r2SCAN meta-GGA gives Cd-site Zn in NiCdF6 (space group R-3) (on 1 of 4 sublattice sites) an onset of strong absorption (10 per μm) of 2.232 eV, a refractive index at 193 nm of 0.654 and an extinction coefficient at 193 nm of 0.605.
Experimentally, CdSe (P63mc) has a refractive index of 2.4 (at 4300 nm). revTPSS gives CdSe (space group P4_2/mnm) an onset of strong absorption (10 per μm) of 2.605 eV, a refractive index at 193 nm of 2.079 and an extinction coefficient at 193 nm of 1.757.
GW (G0W0@HSE06) predicts that SrIn2O4 (space group P2_1/m) has an onset of strong absorption (10 per μm) of 5.011 eV, a reflectance at 589 nm of 9.015 %, a refractive index at 589 nm of 1.858, an extinction coefficient at 589 nm of 0.000, a refractive index at 193 nm of 2.118 and an extinction coefficient at 193 nm of 0.392.
HSE06 hybrid DFT predicts that Cu3AgTiTe4 (space group I222) has an onset of strong absorption (10 per μm) of 2.069 eV, a reflectance at 589 nm of 38.35 %, a refractive index at 589 nm of 4.170, an extinction coefficient at 589 nm of 0.573, a refractive index at 193 nm of 2.163 and an extinction coefficient at 193 nm of 2.089.
When KTaO3 (Pm-3m) is measured, the refractive index is 2.216 (single crystal). DFT-LDA predicts that KTaO3 (space group Pm-3m) has an onset of strong absorption (10 per μm) of 2.936 eV, a reflectance at 589 nm of 17.81 %, a refractive index at 589 nm of 2.461, an extinction coefficient at 589 nm of 0.000, a refractive index at 193 nm of 0.716 and an extinction coefficient at 193 nm of 1.040.
OFR2 predicts that Si-site Ru in HP3-SiS2 (on 1 of 8 sublattice sites) has an onset of strong absorption (10 per μm) of 2.111 eV, a reflectance at 589 nm of 25.70 %, a refractive index at 589 nm of 2.976, an extinction coefficient at 589 nm of 0.461, a refractive index at 193 nm of 2.239 and an extinction coefficient at 193 nm of 1.863.
r2SCAN meta-GGA predicts that BaAgNiF6 (space group C2) has an onset of strong absorption (10 per μm) of 0.436 eV, a reflectance at 589 nm of 4.188 %, a refractive index at 589 nm of 1.514, an extinction coefficient at 589 nm of 0.020, a refractive index at 193 nm of 1.513 and an extinction coefficient at 193 nm of 0.275.
DFT (PBEsol) gives Bi-site Nb in SrBi2O6 (space group P-31m) (dopant: Nb, 25%) an onset of strong absorption (10 per μm) of 2.438 eV, a reflectance at 589 nm of 20.05 %, a refractive index at 589 nm of 2.618, an extinction coefficient at 589 nm of 0.093, a refractive index at 193 nm of 2.060 and an extinction coefficient at 193 nm of 0.868.
DFT (PBEsol) predicts that Cu2GaAlS4 (space group Fmm2) has an onset of strong absorption (10 per μm) of 2.486 eV, a reflectance at 589 nm of 26.89 %, a refractive index at 589 nm of 3.111, an extinction coefficient at 589 nm of 0.348, a refractive index at 193 nm of 2.382 and an extinction coefficient at 193 nm of 1.948.
B3LYP predicts that Sr2Te3Se3 (space group Cm) has an onset of strong absorption (10 per μm) of 2.490 eV, a reflectance at 589 nm of 33.71 %, a refractive index at 589 nm of 3.769, an extinction coefficient at 589 nm of 0.008, a refractive index at 193 nm of 1.756 and an extinction coefficient at 193 nm of 1.750.
r2SCAN-L gives Cd2TaNbO7 (space group Cm) an onset of strong absorption (10 per μm) of 3.924 eV, a reflectance at 589 nm of 12.82 %, a refractive index at 589 nm of 2.115, an extinction coefficient at 589 nm of 0.000, a refractive index at 193 nm of 2.239 and an extinction coefficient at 193 nm of 0.901.
Hartree-Fock gives TlCuTiSe3 (space group P2_1/m) an onset of strong absorption (10 per μm) of 6.595 eV, a reflectance at 589 nm of 16.30 %, a refractive index at 589 nm of 2.354, an extinction coefficient at 589 nm of 0.000, a refractive index at 193 nm of 3.205 and an extinction coefficient at 193 nm of 0.011.
DFT (PBEsol) gives Pb2HfZrO6 (space group R-3) an onset of strong absorption (10 per μm) of 3.117 eV, a reflectance at 589 nm of 21.93 %, a refractive index at 589 nm of 2.761, an extinction coefficient at 589 nm of 0.000, a refractive index at 193 nm of 2.332 and an extinction coefficient at 193 nm of 2.062.
r2SCAN meta-GGA predicts that Ba2Cu3AgO4 (space group C2/m) has an onset of strong absorption (10 per μm) of 2.656 eV, a reflectance at 589 nm of 20.97 %, a refractive index at 589 nm of 2.688, an extinction coefficient at 589 nm of 0.056, a refractive index at 193 nm of 1.762 and an extinction coefficient at 193 nm of 1.166.
DFT (PBEsol) predicts that Li5AgO4 (space group C2/m) has an onset of strong absorption (10 per μm) of 2.089 eV, a reflectance at 589 nm of 28.38 %, a refractive index at 589 nm of 3.187, an extinction coefficient at 589 nm of 0.517, a refractive index at 193 nm of 1.425 and an extinction coefficient at 193 nm of 0.712.
DFT (PBEsol) predicts that YLuO3 (space group Pnma) has an onset of strong absorption (10 per μm) of 5.076 eV, a reflectance at 589 nm of 14.46 %, a refractive index at 589 nm of 2.227, an extinction coefficient at 589 nm of 0.000, a refractive index at 193 nm of 2.710 and an extinction coefficient at 193 nm of 1.134.
r2SCAN meta-GGA predicts that Ba2Lu2CuAgS6 (space group Amm2) has an onset of strong absorption (10 per μm) of 3.434 eV, a reflectance at 589 nm of 22.02 %, a refractive index at 589 nm of 2.768, an extinction coefficient at 589 nm of 0.038, a refractive index at 193 nm of 2.253 and an extinction coefficient at 193 nm of 1.514.
r2SCAN meta-GGA predicts that Ga4C3 (space group C2/m) has an onset of strong absorption (10 per μm) of 2.633 eV, a reflectance at 589 nm of 31.89 %, a refractive index at 589 nm of 3.590 and an extinction coefficient at 193 nm of 2.224.
TASK predicts that Ba3PdO4 (space group I4/mmm) has an onset of strong absorption (10 per μm) of 3.805 eV, a reflectance at 589 nm of 14.23 %, a refractive index at 589 nm of 2.211, an extinction coefficient at 589 nm of 0.000, a refractive index at 193 nm of 1.779 and an extinction coefficient at 193 nm of 0.939.
DFT (PBEsol) gives CuAlBr4 (space group C2) an onset of strong absorption (10 per μm) of 3.696 eV, a reflectance at 589 nm of 13.05 %, a refractive index at 589 nm of 2.131, an extinction coefficient at 589 nm of 0.000, a refractive index at 193 nm of 2.626 and an extinction coefficient at 193 nm of 0.790.
rev-vdW-DF2 predicts that MgSbSe3 (space group R-3) has an onset of strong absorption (10 per μm) of 1.181 eV, a reflectance at 589 nm of 31.55 %, a refractive index at 589 nm of 2.549, an extinction coefficient at 589 nm of 1.517, a refractive index at 193 nm of 1.835 and an extinction coefficient at 193 nm of 2.002.
HSE06 hybrid DFT predicts that Al3Ga3PAs5 (space group R3) has an onset of strong absorption (10 per μm) of 3.126 eV, a reflectance at 589 nm of 27.09 %, a refractive index at 589 nm of 3.171, an extinction coefficient at 589 nm of 0.029, a refractive index at 193 nm of 1.919 and an extinction coefficient at 193 nm of 3.026.
HSE06 hybrid DFT gives Zn4SiGeO8 (space group I-4) an onset of strong absorption (10 per μm) of 5.551 eV, a reflectance at 589 nm of 6.960 %, a refractive index at 589 nm of 1.717, an extinction coefficient at 589 nm of 0.000, a refractive index at 193 nm of 1.871 and an extinction coefficient at 193 nm of 0.217.
r2SCAN meta-GGA gives Cs2TeCl4I2 (space group I4/mmm) an onset of strong absorption (10 per μm) of 2.295 eV, a reflectance at 589 nm of 22.11 %, a refractive index at 589 nm of 2.775, an extinction coefficient at 589 nm of 0.014 and a refractive index at 193 nm of 1.527.
HSE06 hybrid DFT gives Ag2CdSnTe3Se (space group Cm) an onset of strong absorption (10 per μm) of 1.913 eV, a reflectance at 589 nm of 26.89 %, a refractive index at 589 nm of 2.993, an extinction coefficient at 589 nm of 0.655, a refractive index at 193 nm of 1.942 and an extinction coefficient at 193 nm of 1.912.
evGW0@r2SCAN predicts that Zn4As5P3 (space group P1) has an onset of strong absorption (10 per μm) of 2.815 eV, a reflectance at 589 nm of 28.75 %, a refractive index at 589 nm of 3.312, an extinction coefficient at 589 nm of 0.000, a refractive index at 193 nm of 2.385 and an extinction coefficient at 193 nm of 2.622.
DFT-LDA gives O-site S (site 1 of 2) in YGe2TaO8 (space group I-4m2) (dopant: S, 12.5%) an onset of strong absorption (10 per μm) of 2.869 eV, a reflectance at 589 nm of 17.88 %, a refractive index at 589 nm of 2.465, an extinction coefficient at 589 nm of 0.000, a refractive index at 193 nm of 2.230 and an extinction coefficient at 193 nm of 1.037.
revTPSS predicts that GeSeTe (space group I2_12_12_1) has an onset of strong absorption (10 per μm) of 1.570 eV, a reflectance at 589 nm of 39.52 %, a refractive index at 589 nm of 3.403, an extinction coefficient at 589 nm of 1.767, a refractive index at 193 nm of 1.460 and an extinction coefficient at 193 nm of 2.075.
Experiment gives In2S3 (γ, P-3m1) a refractive index of 2.84 (300 K, Sb-doped). TPSS predicts that In2S3 (space group Cc) has an onset of strong absorption (10 per μm) of 2.885 eV, a reflectance at 589 nm of 22.34 %, a refractive index at 589 nm of 2.787, an extinction coefficient at 589 nm of 0.118, a refractive index at 193 nm of 1.909 and an extinction coefficient at 193 nm of 1.795.
HSE06 hybrid DFT predicts that BiSb3O2S4 (space group Cm) has an onset of strong absorption (10 per μm) of 2.417 eV, a reflectance at 589 nm of 32.88 %, a refractive index at 589 nm of 3.673, an extinction coefficient at 589 nm of 0.232, a refractive index at 193 nm of 1.554 and an extinction coefficient at 193 nm of 2.193.
DFT (PBEsol) gives Mg3BN3 (space group P4/mmm) an onset of strong absorption (10 per μm) of 3.280 eV, a reflectance at 589 nm of 16.04 %, a refractive index at 589 nm of 2.329, an extinction coefficient at 589 nm of 0.114, a refractive index at 193 nm of 2.411 and an extinction coefficient at 193 nm of 1.024.
r2SCAN meta-GGA gives Mg4Te3Se (space group Pm-3m) an onset of strong absorption (10 per μm) of 3.245 eV, a reflectance at 589 nm of 24.45 %, a refractive index at 589 nm of 2.956, an extinction coefficient at 589 nm of 0.007, a refractive index at 193 nm of 2.054 and an extinction coefficient at 193 nm of 2.774.